With r2SCAN+D3(BJ)-ATM, we obtain for a N atom occupying a Se lattice site (3-fold site) in Chevrel-phase Mo3Se4 (1 in 16) a substitution energy E_sub of 1.39 eV. With HSE06, we obtain for a Lu atom occupying a Sr lattice site (site 1 of 2) in Sr6S5Se in C2/m (1 in 24) (remark: doubtful) a substitution energy E_sub of 1.09 eV. Calculations on Al substituting for Sn in Pd6SnBi2 in Cm (1 in 4) with r2SCAN+SOC (remark: doubtful: it includes the strain energy of another functional's geometry) yield a substitution energy E_sub of -0.51 eV. With HSE06, we obtain for a Nb atom occupying a vanadium lattice site in MgVO3 in Cmcm (1 in 8) (remark: doubtful: it includes the strain energy of another functional's geometry) a substitution energy E_sub of 0.73 eV. Calculations on an As atom occupying a Se lattice site (site 2 of 3) in La3CuSiSe7 in P63 (1 in 14) with HSE06 (remark: doubtful: it includes the strain energy of another functional's geometry) yield a substitution energy E_sub of 2.63 eV. Calculations on an As atom occupying a N lattice site in SrNiSiN in P4/nmm (1 in 8) with HSE06 yield a substitution energy E_sub of 1.92 eV. With mBEEF, we obtain for an As atom occupying a P lattice site in Y6SbP2Se3 in P-1 (1 in 6) (remark: doubtful: it includes the strain energy of another functional's geometry) a substitution energy E_sub of 0.29 eV. With vdW-DF2, we obtain for an In atom occupying a Co lattice site (site 1 of 2) in Co3Se4O10Cl2 in C2/m (1 in 6) (remark: doubtful: it includes the strain energy of another functional's geometry) a substitution energy E_sub of -2.17 eV. With TM, we obtain for a Cr atom occupying an Al lattice site in nickel aluminum oxide in I41/amd (1 in 8) (remark: doubtful: it includes the strain energy of another functional's geometry) a substitution energy E_sub of 2.54 eV. With r²SCAN, we obtain for Pd substituting for Ta in rock-salt TaC in Fm-3m (1 in 16) (remark: doubtful) a substitution energy E_sub of 5.09 eV. Calculations on a Sn atom occupying a Ga lattice site in Y4GaTeSe2 in P2/m (1 in 4) with r2SCAN+rVV10 yield a substitution energy E_sub of -0.33 eV. With optB88-vdW, we obtain for a Bi atom occupying an As lattice site (next to 4 Ga) in In2Ga2BAs5 in I-4m2 (1 in 25) (remark: doubtful: it includes the strain energy of another functional's geometry) a substitution energy E_sub of 1.14 eV.